{"compound": "shorted metal-ferroelectric-metal structure of Pca2_1 Hf0.5Zr0.5O2(001) with Mo(110) as top and bottom electrodes", "system": "8 cation planes thick, ordered alloy, bcc Mo strained to fit the film, abrupt single-domain model, polarization counted from cubic fluorite, with 1/2 F added for each outermost cation at its top interface, polarized away from the top interface, at the interface that the polarization points away from", "method": "r2SCAN+rVV10", "remark": "not checked against measurements", "number of contacts from film Zr to electrode Mo, normalized by interface area [per nm²]": 11.4, "closest Zr(film)···Mo(electrode) contact [Å]": 3.16, "average Zr–Mo contact length (Zr in the film, Mo in the electrode) [Å]": 3.57, "number of contacts from film Hf to electrode Mo, normalized by interface area [per nm²]": 10.1, "closest Hf(film)···Mo(electrode) contact [Å]": 3.25, "average Hf–Mo contact length (Hf in the film, Mo in the electrode) [Å]": 3.55}